Relaxed structures from a DFT study of the step N-H* + HfI4 → N-HfI3* + HI on β-Si3N4(0001) with 6.0 NH2 and 6.0 NH per nm²

They can include metastable forms, forms that only their symmetry keeps from distorting, and reference structures, such as a clean host or a free molecule. Many lattices were held, and may come from another functional. Learned potentials proposed many of the starting structures, and made any amorphous part.

A slab (44 H, 1 Hf, 3 I, 69 N and 45 Si atoms), relaxed in r2SCAN+rVV10 with the first 60 atoms held:
162
Lattice="13.1581 0 0 -6.5791 11.3953 0 0 0 21" pbc="T T F"
H 10.907 0.976 4.75
H 6.859 1.361 4.75
H 1.971 1.461 4.75
H 4.328 4.775 4.75
H 0.28 5.159 4.75
H 8.55 5.26 4.75
H -2.251 8.573 4.75
H 6.859 8.958 4.75
H 1.971 9.058 4.75
H 4.546 1.866 5.11
H -0.657 2.727 5.11
H 9.269 3.005 5.109
H -2.033 5.664 5.11
H 5.922 6.525 5.11
H 2.689 6.803 5.109
H 4.546 9.463 5.11
H -0.657 10.323 5.11
H -3.89 10.602 5.109
N 8.772 0 5.947
Si 10.487 0.212 5.947
Si 7.731 1.379 5.947
Si 1.52 2.207 5.947
N -0.203 2.392 5.947
N 4.609 2.426 5.947
N 8.752 2.779 5.947
N 2.193 3.798 5.947
Si 3.908 4.011 5.947
Si 1.152 5.177 5.947
Si 8.099 6.006 5.947
N -1.97 6.225 5.947
N 6.376 6.191 5.947
N 2.173 6.577 5.947
N -4.386 7.597 5.947
Si -2.672 7.809 5.947
Si 7.731 8.975 5.947
Si 1.52 9.804 5.947
N -0.203 9.989 5.947
N 4.609 10.023 5.947
N -4.406 10.375 5.947
N 4.386 0 7.399
N 10.985 1.02 7.399
N 1.97 1.372 7.399
N 6.783 1.406 7.399
Si 5.059 1.591 7.399
Si -1.152 2.42 7.399
Si 9.251 3.586 7.399
N -2.193 3.799 7.399
N 4.406 4.818 7.399
N 0.203 5.205 7.399
N 8.549 5.171 7.399
Si -1.52 5.389 7.399
Si 5.427 6.218 7.399
Si 2.672 7.384 7.399
N 4.386 7.597 7.399
N -2.173 8.617 7.399
N 1.97 8.969 7.399
N 6.782 9.003 7.399
Si 5.059 9.188 7.399
Si -1.152 10.017 7.399
Si -3.908 11.183 7.399
Si 10.485 0.202 8.825
N -0.21 2.404 8.839
N 4.608 2.404 8.847
N 8.759 2.795 8.848
Si 8.094 6.01 8.848
N -1.956 6.218 8.844
N 6.365 6.189 8.848
N 2.179 6.587 8.844
Si 7.733 8.983 8.847
Si 1.505 9.806 8.844
N 4.609 10.011 8.849
N 8.767 0.001 8.86
Si 7.734 1.393 8.85
Si 1.514 2.206 8.853
N 2.193 3.797 8.87
Si 3.911 3.997 8.855
Si 1.158 5.184 8.852
N -4.386 7.602 8.869
Si -2.665 7.8 8.853
N -0.221 9.98 8.855
N -4.408 10.389 8.854
N 10.972 1.055 10.246
N 1.95 1.372 10.307
N 6.784 1.412 10.296
Si 5.063 1.563 10.305
Si -1.15 2.433 10.295
Si 9.26 3.617 10.297
N 4.396 4.796 10.316
N 0.221 5.233 10.31
N 8.582 5.2 10.292
Si -1.5 5.407 10.314
Si 5.419 6.194 10.307
Si 2.677 7.392 10.298
N -2.179 8.596 10.313
N 1.988 8.978 10.291
N 6.769 8.977 10.288
Si 5.049 9.187 10.326
Si -1.156 9.986 10.33
Si -3.936 11.184 10.332
N -2.18 3.815 10.404
N 4.386 7.587 10.391
N -2.205 11.367 10.428
Si 10.46 0.233 11.647
N -0.171 2.394 11.7
N 4.566 2.414 11.694
N 8.726 2.754 11.673
N 6.416 6.151 11.693
N -2.01 6.27 11.698
N 2.181 6.536 11.701
Si 7.681 8.935 11.741
Si 1.584 9.833 11.732
N -0.122 9.965 11.711
N 4.589 10.077 11.706
N -4.5 10.329 11.724
N 8.774 0.038 11.827
Si 7.705 1.385 11.764
Si 1.536 2.204 11.776
Si 3.894 3.975 11.769
Si 1.147 5.163 11.775
Si 8.112 5.99 11.766
Si -2.7 7.832 11.781
N 2.186 3.801 11.877
N 8.748 7.592 11.905
H 4.115 1.78 12.359
H -0.49 3.091 12.378
H -2.366 5.63 12.406
H 2.9 6.57 12.419
H -3.772 10.322 12.441
H -0.454 10.644 12.4
H 9.302 2.951 12.483
H 5.89 5.686 12.453
H 6.197 7.776 12.918
N 6.524 8.74 13.106
N 11.051 0.747 13.208
H 11.99 1.142 13.196
N 6.774 1.24 13.19
N 2.145 1.425 13.18
N 4.531 4.679 13.203
N 0.159 5.076 13.182
N 8.632 5.181 13.201
N -2.303 8.744 13.18
N 2.286 9.119 13.188
H 2.142 8.117 13.277
H 6.023 1.88 13.39
H -0.468 5.845 13.37
H -1.336 8.946 13.386
H 1.731 0.551 13.482
H 8.166 4.319 13.452
H 5.096 4.075 13.784
H 4.052 5.35 13.792
Hf 4.6 9.852 13.773
H 10.466 1.233 13.882
H 7.269 0.932 14.024
H 2.206 2.042 13.982
H 0.646 4.795 14.024
H 8.674 5.788 14.011
H -2.826 8.542 14.022
H 7.056 8.668 13.976
H 1.857 9.546 14.019
I 4.312 7.462 15.338
I 6.648 10.908 15.538
I 2.708 11.123 15.822

A slab (44 H, 1 Hf, 3 I, 69 N and 45 Si atoms), relaxed in rev-vdW-DF2 with the first 60 atoms held:
162
Lattice="13.1581 0 0 -6.5791 11.3953 0 0 0 21" pbc="T T F"
H 10.907 0.976 4.75
H 6.859 1.361 4.75
H 1.971 1.461 4.75
H 4.328 4.775 4.75
H 0.28 5.159 4.75
H 8.55 5.26 4.75
H -2.251 8.573 4.75
H 6.859 8.958 4.75
H 1.971 9.058 4.75
H 4.546 1.866 5.11
H -0.657 2.727 5.11
H 9.269 3.005 5.109
H -2.033 5.664 5.11
H 5.922 6.525 5.11
H 2.689 6.803 5.109
H 4.546 9.463 5.11
H -0.657 10.323 5.11
H -3.89 10.602 5.109
N 8.772 0 5.947
Si 10.487 0.212 5.947
Si 7.731 1.379 5.947
Si 1.52 2.207 5.947
N -0.203 2.392 5.947
N 4.609 2.426 5.947
N 8.752 2.779 5.947
N 2.193 3.798 5.947
Si 3.908 4.011 5.947
Si 1.152 5.177 5.947
Si 8.099 6.006 5.947
N -1.97 6.225 5.947
N 6.376 6.191 5.947
N 2.173 6.577 5.947
N -4.386 7.597 5.947
Si -2.672 7.809 5.947
Si 7.731 8.975 5.947
Si 1.52 9.804 5.947
N -0.203 9.989 5.947
N 4.609 10.023 5.947
N -4.406 10.375 5.947
N 4.386 0 7.399
N 10.985 1.02 7.399
N 1.97 1.372 7.399
N 6.783 1.406 7.399
Si 5.059 1.591 7.399
Si -1.152 2.42 7.399
Si 9.251 3.586 7.399
N -2.193 3.799 7.399
N 4.406 4.818 7.399
N 0.203 5.205 7.399
N 8.549 5.171 7.399
Si -1.52 5.389 7.399
Si 5.427 6.218 7.399
Si 2.672 7.384 7.399
N 4.386 7.597 7.399
N -2.173 8.617 7.399
N 1.97 8.969 7.399
N 6.782 9.003 7.399
Si 5.059 9.188 7.399
Si -1.152 10.017 7.399
Si -3.908 11.183 7.399
Si 10.487 0.208 8.841
N 8.767 0.001 8.88
Si 7.727 1.392 8.867
Si 1.519 2.201 8.869
N -0.209 2.407 8.851
N 4.605 2.403 8.859
N 8.759 2.794 8.86
N 2.193 3.798 8.89
Si 3.915 4.004 8.872
Si 1.15 5.183 8.868
Si 8.1 6.005 8.864
N -1.956 6.218 8.856
N 6.366 6.189 8.86
N 2.18 6.586 8.856
N -4.386 7.603 8.886
Si -2.663 7.807 8.87
Si 7.726 8.982 8.863
Si 1.51 9.801 8.86
N -0.221 9.981 8.867
N 4.608 10.011 8.862
N -4.408 10.389 8.866
N 10.975 1.057 10.273
N 1.946 1.368 10.337
N 6.781 1.419 10.325
Si 5.055 1.568 10.331
Si -1.14 2.436 10.322
Si 9.259 3.608 10.321
N 4.401 4.794 10.347
N 0.221 5.239 10.341
N 8.585 5.198 10.32
Si -1.506 5.414 10.34
Si 5.43 6.197 10.333
Si 2.675 7.382 10.323
N -2.173 8.594 10.343
N 1.985 8.974 10.319
N 6.767 8.979 10.317
N -2.179 3.816 10.429
N 4.386 7.586 10.414
Si 5.042 9.193 10.353
Si -1.148 9.988 10.355
Si -3.939 11.175 10.358
N -2.206 11.366 10.45
Si 10.463 0.242 11.69
N -0.177 2.395 11.75
N 4.564 2.404 11.742
N 8.729 2.757 11.719
N 6.415 6.154 11.74
N -2.007 6.265 11.748
N 2.184 6.54 11.749
Si 7.695 1.387 11.809
Si 1.537 2.194 11.822
Si 3.899 3.978 11.813
Si 1.139 5.165 11.822
Si 8.118 5.983 11.81
Si -2.693 7.839 11.827
Si 7.673 8.935 11.785
Si 1.586 9.825 11.774
N -0.128 9.968 11.756
N 4.589 10.075 11.752
N -4.496 10.333 11.771
N 8.772 0.038 11.873
N 2.185 3.8 11.927
N 8.75 7.592 11.952
H 4.088 1.762 12.399
H -0.491 3.117 12.42
H -2.395 5.613 12.445
H -0.452 10.675 12.438
H 9.337 2.94 12.521
H 5.881 5.66 12.493
H 2.92 6.572 12.463
H -3.746 10.306 12.48
H 6.192 7.753 12.969
N 6.757 1.224 13.244
N 2.162 1.414 13.235
N 0.142 5.063 13.237
N 6.514 8.729 13.163
N -2.304 8.768 13.234
N 2.283 9.113 13.248
N 11.053 0.757 13.264
H 11.998 1.164 13.25
N 4.554 4.685 13.255
N 8.653 5.173 13.256
H 2.134 8.102 13.341
H 5.991 1.861 13.443
H -0.503 5.831 13.422
H -1.33 8.985 13.435
H 1.746 0.531 13.543
H 8.191 4.3 13.51
H 5.091 4.053 13.85
H 4.08 5.375 13.846
Hf 4.59 9.848 13.828
H 10.456 1.242 13.943
H 2.212 2.044 14.04
H 7.058 8.663 14.037
H 7.266 0.925 14.085
H 0.643 4.794 14.087
H 8.682 5.792 14.069
H -2.822 8.543 14.084
H 1.843 9.552 14.08
I 4.298 7.467 15.416
I 6.639 10.897 15.598
I 2.697 11.132 15.874

A slab (44 H, 1 Hf, 3 I, 69 N and 45 Si atoms), relaxed in PBEsol with the first 60 atoms held:
162
Lattice="13.1581 0 0 -6.5791 11.3953 0 0 0 21" pbc="T T F"
H 10.907 0.976 4.75
H 6.859 1.361 4.75
H 1.971 1.461 4.75
H 4.328 4.775 4.75
H 0.28 5.159 4.75
H 8.55 5.26 4.75
H -2.251 8.573 4.75
H 6.859 8.958 4.75
H 1.971 9.058 4.75
H 4.546 1.866 5.11
H -0.657 2.727 5.11
H 9.269 3.005 5.109
H -2.033 5.664 5.11
H 5.922 6.525 5.11
H 2.689 6.803 5.109
H 4.546 9.463 5.11
H -0.657 10.323 5.11
H -3.89 10.602 5.109
N 8.772 0 5.947
Si 10.487 0.212 5.947
Si 7.731 1.379 5.947
Si 1.52 2.207 5.947
N -0.203 2.392 5.947
N 4.609 2.426 5.947
N 8.752 2.779 5.947
N 2.193 3.798 5.947
Si 3.908 4.011 5.947
Si 1.152 5.177 5.947
Si 8.099 6.006 5.947
N -1.97 6.225 5.947
N 6.376 6.191 5.947
N 2.173 6.577 5.947
N -4.386 7.597 5.947
Si -2.672 7.809 5.947
Si 7.731 8.975 5.947
Si 1.52 9.804 5.947
N -0.203 9.989 5.947
N 4.609 10.023 5.947
N -4.406 10.375 5.947
N 4.386 0 7.399
N 10.985 1.02 7.399
N 1.97 1.372 7.399
N 6.783 1.406 7.399
Si 5.059 1.591 7.399
Si -1.152 2.42 7.399
Si 9.251 3.586 7.399
N -2.193 3.799 7.399
N 4.406 4.818 7.399
N 0.203 5.205 7.399
N 8.549 5.171 7.399
Si -1.52 5.389 7.399
Si 5.427 6.218 7.399
Si 2.672 7.384 7.399
N 4.386 7.597 7.399
N -2.173 8.617 7.399
N 1.97 8.969 7.399
N 6.782 9.003 7.399
Si 5.059 9.188 7.399
Si -1.152 10.017 7.399
Si -3.908 11.183 7.399
Si 10.485 0.209 8.837
N -0.207 2.409 8.846
N 8.766 0.002 8.879
Si 7.727 1.391 8.861
Si 1.519 2.201 8.864
N 4.602 2.404 8.855
N 8.759 2.791 8.853
N 2.192 3.797 8.89
Si 3.912 4.004 8.866
Si 1.149 5.181 8.863
Si 8.1 6.007 8.857
N -1.958 6.218 8.851
N 6.369 6.191 8.854
N 2.178 6.582 8.85
N -4.383 7.602 8.884
Si -2.661 7.806 8.863
Si 7.729 8.98 8.855
Si 1.511 9.802 8.854
N -0.218 9.983 8.861
N 4.603 10.013 8.853
N -4.407 10.386 8.859
N 10.981 1.061 10.262
N 1.945 1.361 10.325
N 6.776 1.427 10.314
Si 5.049 1.569 10.326
Si -1.137 2.442 10.315
Si 9.259 3.605 10.31
N 4.405 4.797 10.336
N 0.214 5.24 10.329
N 8.58 5.192 10.305
Si -1.513 5.414 10.334
Si 5.433 6.201 10.324
Si 2.676 7.377 10.314
N -2.164 8.596 10.329
N 1.987 8.968 10.307
N 6.762 8.976 10.3
Si 5.038 9.187 10.333
Si -1.142 9.993 10.347
Si -3.935 11.169 10.35
N -2.182 3.816 10.424
N 4.385 7.583 10.401
N -2.204 11.365 10.444
Si 10.467 0.239 11.672
N -0.174 2.406 11.741
N 4.548 2.398 11.738
N 8.735 2.749 11.707
N 6.411 6.158 11.735
N -2.034 6.259 11.738
N 2.184 6.531 11.736
N -0.117 9.988 11.744
N 4.585 10.072 11.722
Si 7.699 1.379 11.785
Si 1.538 2.194 11.802
Si 3.901 3.981 11.794
Si 1.138 5.156 11.803
Si 8.113 5.984 11.786
Si -2.706 7.841 11.799
Si 7.668 8.934 11.765
Si 1.596 9.826 11.757
N -4.482 10.317 11.755
N 8.78 0.038 11.858
N 2.189 3.797 11.924
N 8.742 7.591 11.937
H 4.001 1.765 12.36
H -0.453 3.174 12.386
H -2.519 5.611 12.385
H 2.925 6.551 12.448
H -3.694 10.21 12.426
H -0.397 10.758 12.388
H 9.405 2.859 12.474
H 5.881 5.595 12.462
H 6.195 7.734 12.9
N 6.496 8.72 13.12
N 11.076 0.741 13.237
N 6.738 1.2 13.195
H 12.016 1.167 13.195
N 2.172 1.395 13.195
N 4.599 4.696 13.213
N 0.105 5.046 13.18
N 8.682 5.163 13.204
N -2.308 8.809 13.169
N 2.305 9.107 13.213
H 5.94 1.817 13.34
H -0.613 5.771 13.262
H 2.162 8.092 13.29
H -1.331 9.092 13.272
H 1.8 0.472 13.44
H 8.279 4.244 13.395
H 5.015 4.014 13.849
H 4.179 5.45 13.776
Hf 4.594 9.838 13.779
H 10.485 1.196 13.944
H 2.163 1.987 14.03
H 8.65 5.744 14.045
H 7.025 8.657 14.005
H 7.232 0.927 14.056
H 0.573 4.865 14.07
H -2.735 8.556 14.06
H 1.881 9.539 14.06
I 4.275 7.46 15.346
I 6.623 10.853 15.557
I 2.724 11.111 15.813
